compound & space group & case & method & remark & result \\
\hline
HfMoN & P3m1 & P substituting for N, 1 in 9 & r2SCAN & - & DOS within ~0.4 eV of E$_{F}$ 0.400 states/eV per atom \\
Zr3TaMn8 & Cm & Re substituting for Mn (site 3 of 4), 1 in 24 & r2SCAN & doubtful & DOS within ~0.4 eV of E$_{F}$ 0.818 states/eV per atom; spin polarization around the Fermi energy 7.60 %; total magnetic moment per cell 27.69 Bohr magnetons; maximum site-projected spin moment 3.205 Bohr magnetons \\